crystal	space group	case	theory	remark	result	measured
ordered Ta<sub>0.5</sub>Nb<sub>0.5</sub>Co<sub>3</sub>	Fm-3m	neutral Va<sub>Ta</sub> center, supercell size: 32 atoms	DFT-PBEsol	-	average DOS within approximately ±0.4 eV of the Fermi level 1.168 states/eV per atom; degree of spin polarisation around E<sub>F</sub> -40.19 %; net spin magnetic moment per cell 17.22 μ_B; maximum site-projected spin moment 1.031 μ_B	-
La<sub>2</sub>Pd<sub>2</sub>Cd	P4/mbm	neutral Pd<sub>i</sub> center, 30-atom supercell, referenced to the pure elements	DFT-r2SCAN	doubtful: it includes the strain energy of another functional's geometry	formation enthalpy 0.28 eV	-
ordered Mg<sub>0.5</sub>Zn<sub>0.5</sub>O	R-3m	(11-20) surface, film 4.5 angstroms in thickness	DFT (LDA)	-	surface formation energy 2.21 J/m^2	-
orthorhombic SrRuO<sub>3</sub>	-	(001) surface, film 5.5 angstroms in thickness	DFT-PBE	-	WF 4.28 eV	SrRuO3 (Pnma): work function = 4.95 eV